First-principles data

When a Cl atom (bonded to Mo, and to Hf of the surface; Cl-Mo 2.69 Å, Cl-surface Hf 2.54 Å) of intact adsorbed MoOCl4 on bare monoclinic HfO2(-111) (coverage 0.76 per nm²) is calculated with r2SCAN ΔSCF on r2SCAN+rVV10 geometries (remark: its lab check passed, but had no case like this), the Cl 2p3/2 core-level binding energy (CLBE, from the surface's pre-adsorption vacuum level, aligned to one measured peak) is 203.48 eV. We ran optB88-vdW//rev-vdW-DF2 on CH$_{3}$OH on Ru(0001) with 3.1 Me-amd nm⁻² preadsorbed (1.59 nm² cell, Me-amd: N,N'-dimethylacetamidinate) (remark: the same calculation in rev-vdW-DF2 missed its lab check on clean surfaces; the clean surface's cell may differ in width; it binds differently on the clean surface) and found that its shift in adsorption energy vs. the clean surface (positive if weaker) is 0.41 eV. When Be substituting for Ga complexed with Ca substituting for Ga (Be$_{Ga}$–Ca$_{Ga}$) in hexagonal GaN (spin magnetic moments of 1 and 0 μB in charge states -1 and -2, respectively) is calculated with DD-r2SCAN (remark: the pair isn't bound at some charges; such barriers missed their lab check, and real ones can be far lower), the classical barrier to electron trapping by the defect in charge state -1, from configuration-coordinate curves is 0.59 eV, the Marcus electron-capture barrier, q = -1 is 0.61 eV and the Marcus barrier for hole capture in charge state -2 is 0.37 eV. When an adsorbed Pd4 cluster on the basal plane of monolayer 1T-PtSe$_{2}$ (unreacted adsorbed state) is calculated with r2SCAN+rVV10 (remark: this method missed its lab check), the E(heaped or upright) − E(flat-lying) is 0.29 eV. We ran harmonic transition-state theory on RPBE//rev-vdW-DF2 on cyclo[CH(SiI$_{2}$)CHCHCHCH]* → cyclo[CH(SiI)CHCHCHCH]* + I* on the Si-terminated C49-TiSi$_{2}$(021) surface (a < c < b setting) and found that its log10 k$_{fwd}$ (s⁻¹) at 200 °C is 13.0, its log10 k$_{fwd}$ (s⁻¹) at 300 °C is 13.1, its log10 k$_{fwd}$ (s⁻¹) at 400 °C is 13.1 and its common logarithm of the rate constant of the back reaction in s⁻¹ per site, at 300 °C and unit coverages is 1.8. When Rh(acac)3 adsorbed on Al/Rh-terminated RhAl(110) (acac: acetylacetonate) is calculated with detailed balance with unit sticking on rev-vdW-DF2 (remark: this method missed its lab check on binding energies), the desorption rate constant at 200 °C, log10(k/s⁻¹) is 5.8, the desorption rate constant at 300 °C, log10(k/s⁻¹) is 8.8 and the desorption rate constant at 400 °C, log10(k/s⁻¹) is 10.8. We ran harmonic transition-state theory on RPBE//rev-vdW-DF2 on MoBr$_{4}$* + Si* → MoBr$_{3}$* + SiBr* at the Si-terminated (10-11) facet of hexagonal MoSi$_{2}$ (remark: the surface itself rearranges; a much lower path may exist; further bonds break past the saddle) and found that its log10 of the forward rate constant in site⁻¹ s⁻¹ at 200 °C and unit coverages is -0.8, its log10 of the forward rate constant in site⁻¹ s⁻¹ at 300 °C and unit coverages is 1.6, its log10 of the forward rate constant in site⁻¹ s⁻¹ at 400 °C and unit coverages is 3.3 and its common logarithm of the rate constant of the back reaction in s⁻¹ per site, at 300 °C and unit coverages is -3.2. When the etch step *AsH + HF(g) → F (on 1 Ga) + *AsH-H (HF splitting its H-F bond; once the site has reacted with 1 HF) on bare (110)-oriented GaAs substrate (in-plane cell area of 1.35 nm²) is calculated with HSE06-D3(BJ)//r2SCAN+rVV10 (remark: not checked against measurements; other bonds change too), the energy of the same dissociation relative to the separated reactants, product in its lowest-energy structure found even if bonded otherwise than in the equation is 0.15 eV.